Calculated properties

When an inhibitor layer of 1-octanethiol (bound by OctSH + OH* → C8H17S* + H2O) on amorphous HfO2 with 6.7 OH per nm² (1.19 nm² cell) is calculated with rev-vdW-DF2//r²SCAN+rVV10 (remark: r2SCAN+rVV10 missed its lab check on layers' densities and losses; one patch of a glass that a learned potential made; the full layer is unfavourable at 200 °C and 100 Pa), the saturated surface coverage, with filling stopped when sites run out or the energy gain per further molecule is more than 0.7 eV below that of the first is 4.2 molecules per nm².
When the reaction Cl* + MoO2Cl2 → MoO2Cl3* (bound by one of its O in the place of that Cl) on Cu(100)-c(2×2)-Cl (fourfold hollow sites) (1.01 nm² periodic slab model) is calculated with r²SCAN+rVV10 (remark: this method missed its lab check on barriers; a higher saddle may lie on the way; the saddle may be that of another motion), the activation energy Ea referenced to the adsorbed state is 0.80 eV and the energy of the transition state with respect to the separated reactants is 0.37 eV.
When tetrakis(dimethylamido)hafnium adsorbed on a full inhibitor layer of pinacolborane (bound by HBpin → BC6H12O2* + ½ H2; 2.7 per nm²) on pristine W(110) (1.48 nm² periodic slab model) is calculated with transition-state theory on rev-vdW-DF2//r²SCAN+rVV10 (remark: not checked against measurements; with estimated vibrations), the log10 of the molecular desorption rate constant in s⁻¹ at 150 °C is 12.5.
We ran r²SCAN+rVV10 on the reaction GeCl4 → GeCl3* + Cl* on Si0.5Ge0.5(100)-(2×1), with one H on each dimer atom (1.22 nm² cell) (remark: not checked against measurements; one random arrangement of the alloy; other bonds change too) and found that its reaction energy with the products still adsorbed, referenced to the separated reactants is -0.65 eV.
When dicarbonyl(methylcyclopentadienyl)(nitrosyl)molybdenum adsorbed on a full inhibitor layer of (dimethylamino)trimethylsilane (bound by SiMe3(NMe2) + H* → SiC3H9* + C2H7N; 2.8 per nm²) on non-crystalline SiO2 with 4.1 surface OH groups per square nanometer (1.45 nm² periodic slab model) is calculated with transition-state theory on HSE06-D3(BJ)//r²SCAN+rVV10 (remark: not checked against measurements; one patch of a glass that a learned potential made; the slab has a lower form; with estimated vibrations), the log10 of the molecular desorption rate constant in s⁻¹ at 150 °C is 11.5 and the log10 of the molecular desorption rate constant in s⁻¹ at 250 °C is 12.8.
We ran HSE06-D3(BJ)//r²SCAN+rVV10 on the reaction O-H* + MoO2Cl2 → O-MoO2Cl* + HCl at a full inhibitor layer of (dimethylamino)dimethyl(octyl)silane (bound by SiMe2(nOct)(NMe2) + H* → SiC10H23* + C2H7N; 2.7 per nm²), less one molecule per cell, on amorphous Al2O3 with 7.2 OH per nm² (1.11 nm² cell) (remark: not checked against measurements; one patch of a glass that a learned potential made; the slab has a lower form; the top may be a constrained point on the way into the layer) and found that its energy of the transition state with respect to the separated reactants is -0.51 eV.
We ran transition-state theory on rev-vdW-DF2//r²SCAN+rVV10 on the reaction MoCl5 → MoCl4* + Cl* on H/Co(0001) (θ = 1 ML, fcc hollows) (10 Pa gas pressure, 0.84 nm² cell) (remark: this method missed its lab check on sticking probabilities; a product has no bond to the surface, and might desorb; a structure isn't fully relaxed; another reaction may be faster; the adsorbed molecule has a nearly broken bond; the product can fall back, so it assumes a further step that takes 1 s; the saddle may be that of another motion) and found that its log10 of the site-normalized net reaction rate in s⁻¹ at 150 °C, with competing channels neglected is -14.5, its log10 of the site-normalized net reaction rate in s⁻¹ at 250 °C, with competing channels neglected is -14.0, its log10 of the site-normalized net reaction rate in s⁻¹ at 350 °C, with competing channels neglected is -13.6 and its log10 of the site-normalized net reaction rate in s⁻¹ at 450 °C, with competing channels neglected is -13.3.
We ran transition-state theory on HSE06-D3(BJ)//r²SCAN+rVV10 on MoCl5 adsorbed on a full inhibitor layer of butanethiol (bound by BuSH + OH* → C4H9S* + H2O; 5.8 per nm²) on OH-terminated hexagonal La2O3(0001) at a coverage of 10.0 OH nm⁻² (10 Pa gas pressure, 1.20 nm² cell) (remark: not checked against measurements; its electronic state is in doubt; the slab has a lower form; the surface has many forms, and lower ones may exist; with estimated vibrations) and found that its log₁₀ of the equilibrium fractional surface coverage of the undissociated molecule at 400 °C, reactions excluded is -10.1.
We ran r²SCAN+rVV10 on the reaction N-H* + HfCl4 → N-HfCl3* + HCl at a full inhibitor layer of pinacolborane (bound by HBpin + H* → BC6H12O2* + H2; 1.7 per nm²), less one molecule per cell, on a-Si3N4 slab terminated by NH2 (4.3 nm⁻²) and NH (4.3 nm⁻²) (1.16 nm² periodic slab model) (remark: one patch of a glass that a learned potential made; the slab has a lower form) and found that its Bader partial charge on the reacting H atom in the transition-state structure is 0.42 e, its Bader partial charge on the reacting Hf atom in the transition-state structure is 2.52 e and its Bader partial charge on the reacting Cl atom in the transition-state structure is -0.57 e.
We ran transition-state theory on optB88-vdW//r²SCAN+rVV10 on the reaction Ru(cymene)* + H2 → RuH(cymene)* + H* (with that H on an atom that held the fragment) on amorphous MoO3 with 4.1 OH per nm² (a model of molybdenum's native oxide), carrying the product of Ru(cymene)(chd) → Ru(cymene)* + chd (10 Pa gas pressure, 1.46 nm² cell) (remark: not checked against measurements; a lower path may exist; from a constrained structure, not a true saddle; includes a rearrangement of the surface; one patch of a glass that a learned potential made; the precursor's own reaction is doubtful; the product can fall back, so it assumes a further step that takes 1 s; with estimated vibrations) and found that its log10 of the site-normalized net reaction rate in s⁻¹ at 150 °C, with competing channels neglected is -10.7, its log10 of the site-normalized net reaction rate in s⁻¹ at 250 °C, with competing channels neglected is -10.6, its log10 of the site-normalized net reaction rate in s⁻¹ at 350 °C, with competing channels neglected is -10.5 and its log10 of the site-normalized net reaction rate in s⁻¹ at 450 °C, with competing channels neglected is -10.4.
When the reaction Ru(chd)(CO)2* + H2 → Ru(chd)(CO)2(H2) (which leaves the surface) on AlN(0001), with NH2 on three in four of the top Al atoms and NH3 on the rest, carrying the product of Ru(chd)(CO)3 → Ru(chd)(CO)2* + CO (10 Pa gas pressure, 1.00 nm² cell) is calculated with transition-state theory on r²SCAN+rVV10 (remark: not checked against measurements; a barrierless path may exist; the polar slab has an unscreened field; the surface rearranged as it relaxed), the Arrhenius activation energy for reaction from the adsorbed state (250 °C) is 0.51 eV, the log10 of the first-order pre-exponential factor for reaction of the adsorbed species in s⁻¹ at 250 °C is 15.4, the log10 k_fwd (k_fwd in s⁻¹, adsorbed reactant) at 250 °C is 10.5, the log10 kr (reverse reaction, kr in s⁻¹) at 250 °C is 11.5 and the log10 of the reaction probability at 250 °C is -2.3.
We ran transition-state theory on HSE06-D3(BJ)//r²SCAN+rVV10 on H2 adsorbed on hydroxylated monoclinic ZrO2(-111), with 4.5 bridging OH per nm², carrying the product of Mo(PhEt)2 → Mo(PhEt)* + PhEt (1.33 nm² periodic slab model) (remark: not checked against measurements; the precursor's own reaction is doubtful) and found that its kB T² d ln k_des/dT for molecular desorption at 250 °C is 0.12 eV, its log10 of the molecular desorption rate constant in s⁻¹ at 150 °C is 12.4, its log10 of the molecular desorption rate constant in s⁻¹ at 250 °C is 12.7, its log10 of the molecular desorption rate constant in s⁻¹ at 350 °C is 12.9 and its log10 of the molecular desorption rate constant in s⁻¹ at 450 °C is 13.0.
When the reaction MoOCl4 → MoOCl3* + Cl* on Ge(100)-(2×1), with one H on each dimer atom (1.28 nm² cell) is calculated with optB88-vdW//r²SCAN+rVV10 (remark: not checked against measurements), the reaction energy with the products still adsorbed, referenced to the separated reactants is -0.29 eV.
When the reaction HfCp2Me2 → HfC6H8* + C5H5* + CH3* (in which further bonds part too; HfCp2Me2 = bis(cyclopentadienyl)dimethylhafnium) on bare Mo(110) (1.12 nm² cell) is calculated with optB88-vdW//r²SCAN+rVV10 (remark: r2SCAN+rVV10 missed its lab check on barriers; a higher saddle may lie on the way; other bonds change too; the saddle covers only part of the step), the energy of the transition state with respect to the separated reactants is -1.47 eV and the largest step barrier relative to a minimum on the path is 0.31 eV.
We ran transition-state theory on HSE06-D3(BJ)//r²SCAN+rVV10 on the reaction Mo(CO)6 → Mo(CO)5* + CO on dimerized Si(100)-(2×1) slab bearing one NH2 per dimer along one side of the row and one H per dimer along the other (10 Pa gas pressure, 1.18 nm² cell) (remark: r2SCAN+rVV10 missed its lab check on sticking probabilities) and found that its log10 of the site-normalized net reaction rate in s⁻¹ at 150 °C, with competing channels neglected is -10.6, its log10 of the site-normalized net reaction rate in s⁻¹ at 250 °C, with competing channels neglected is -8.6, its log10 of the site-normalized net reaction rate in s⁻¹ at 350 °C, with competing channels neglected is -7.2 and its log10 of the site-normalized net reaction rate in s⁻¹ at 450 °C, with competing channels neglected is -6.2.
When the reaction Ru(tmm)(CO)3 → Ru(tmm)(CO)2* + CO* (Ru(tmm)(CO)3 = tricarbonyl(trimethylenemethane)ruthenium) at a full inhibitor layer of phenylphosphonic acid (bound by PhPO3H2 → PC6H6O3* + ½ H2; 1.9 per nm²) on pristine Ru(0001) (1.57 nm² periodic slab model) is calculated with rev-vdW-DF2//r²SCAN+rVV10 (remark: not checked against measurements; the inhibitors move aside, over an unknown barrier), the reaction energy with the products still adsorbed, referenced to the separated reactants is -0.58 eV.
We ran HSE06-D3(BJ)//r²SCAN+rVV10 on the reaction O-H* + Hf(NMe2)4 → O-Hf(NMe2)3* + HNMe2 (with further changes of bonds; Hf(NMe2)4 = tetrakis(dimethylamido)hafnium) on GaN(0001), with OH on three in four of the top Ga atoms and H2O on the rest (1.05 nm² cell) (remark: not checked against measurements; the polar slab has an unscreened field; the slab has a lower form) and found that its ΔE_rxn (separated reactants → separated products, surface annealed) is -4.27 eV.
We ran r²SCAN+rVV10 on the reaction MoO2(acac)* + H2 → (MoO2(acac)·H2)* (with its H-H bond parted) on amorphous WO3 with 4.1 OH per nm² (a model of tungsten's native oxide), carrying the product of MoO2(acac)2 → MoO2(acac)* + acac* (1.46 nm² periodic slab model) (remark: one patch of a glass that a learned potential made; other bonds change too; the path was followed in a higher electronic state; the precursor's own reaction is doubtful) and found that its length of the new H-O bond in the product (shorter of two) is 0.97 Å and its length of the new H-O bond in the product (longer of two) is 0.97 Å.
When the reaction Hf(NMe2)4 → C8H23HfN4* + H* (by C-H scission; Hf(NMe2)4 = tetrakis(dimethylamido)hafnium) on pristine Ir(111) (1.02 nm² periodic slab model) is calculated with RPBE//r²SCAN+rVV10 (remark: not checked against measurements), the ΔE_rxn (separated reactants → adsorbed products, surface annealed) is 0.15 eV.
We ran rev-vdW-DF2//r²SCAN+rVV10 on the reaction HfCp(NMe2)3 → C11H22HfN3* + H* (by C-H scission; HfCp(NMe2)3 = (cyclopentadienyl)tris(dimethylamido)hafnium) on bare (110) face of NiAl (0.92 nm² periodic slab model) (remark: not checked against measurements) and found that its ΔE_rxn (separated reactants → adsorbed products, surface annealed) is -0.82 eV.
When the reaction Ru(tmm)(CO)3 → Ru(tmm)(CO)2* + CO* (Ru(tmm)(CO)3 = tricarbonyl(trimethylenemethane)ruthenium) at a full inhibitor layer of dichlorodimethylsilane (bound by SiMe2Cl2 → SiC2H6Cl* + Cl*; 1.7 per nm²), less one molecule per cell, on bare (100) face of TiN (1.78 nm² periodic slab model) is calculated with rev-vdW-DF2//r²SCAN+rVV10 (remark: not checked against measurements; from a constrained structure, not a true saddle; its electronic state is in doubt), the activation energy Ea referenced to the adsorbed state is 1.03 eV.
We ran transition-state theory on r²SCAN+rVV10 on HfCl4 adsorbed on bare β-Mo2N(001) (1.44 nm² periodic slab model) (remark: not checked against measurements; r2SCAN+rVV10's magnetism here may be an artefact; the slab has a lower form) and found that its kB T² d ln k_des/dT for molecular desorption at 250 °C is 3.97 eV, its log₁₀ of the Arrhenius prefactor for desorption of the intact molecule, in s⁻¹, at 250 °C is 18.5, its log10 of the molecular desorption rate constant in s⁻¹ at 150 °C is -28.8, its log10 of the molecular desorption rate constant in s⁻¹ at 250 °C is -19.8, its log10 of the molecular desorption rate constant in s⁻¹ at 350 °C is -13.6 and its log10 of the molecular desorption rate constant in s⁻¹ at 450 °C is -9.2.
When the reaction Hf(NO3)4 → Hf(NO3)3* + NO3* on wurtzite CoO(0001) with 5.7 bridging OH per nm² (a model of native cobalt oxide) (1.40 nm² periodic slab model) is calculated with r²SCAN+rVV10, the Hf–O bond length of the newly formed bond in the product is 2.04 Å and the O–Co bond length of the newly formed bond in the product is 1.99 Å.
When the reaction hexyne → C6H10* (in which its C bonds to the surface's N; hexyne = 3-hexyne) on bare cubic TaN(100), distorted (10 Pa gas pressure, 1.54 nm² cell) is calculated with transition-state theory on r²SCAN+rVV10 (remark: this method missed its lab check on sticking probabilities; a structure isn't fully relaxed; the ideal slab's distortion is peculiar to this cell; with estimated vibrations), the log10 of the first-order pre-exponential factor for reaction of the adsorbed species in s⁻¹ at 250 °C is 12.0 and the log10 k_fwd (k_fwd in s⁻¹, adsorbed reactant) at 250 °C is -0.6.